DFT results

DFT (r2SCAN) run on BiSb3O8 [C2] finished: mean separation ⟨d⟩ between bismuth and its 4 closest neighbors = 2.254 Å, mean separation ⟨d⟩ between antimony and its 4 closest neighbors = 2.024 Å
DFT (r2SCAN) run on Ir4Bi3SbP4 [P1] finished: mean separation ⟨d⟩ between bismuth and its 4 closest neighbors = 2.737 Å
DFT (r2SCAN) run on In5SnBi2SbTe [P1] finished: mean separation ⟨d⟩ between bismuth and its 4 closest neighbors = 2.920 Å